amorphous InGaZnO<sub>4</sub> quenched at 3 K/ps, O atom (bonded to 2 In and 1 Ga; 3.12 Å from the defect) at an O vacancy holding one H (charge -1; as H on metal; the missing O was bonded to 1 Ga and 2 Zn; nearest metals Ga at 1.8 Å, Zn at 2.0 Å, Zn at 2.7 Å, Ga at 3.0 Å and Ga at 3.3 Å) by HSE06 on r2SCAN geometries (remark: such values missed their lab check; a learned potential made the glass; metals trap two of the electrons, and in HSE06 such forms are almost never as stable as charge +1; includes a lasting rearrangement of the glass) -> quadrupole coupling C_Q of ¹⁷O 4.73 MHz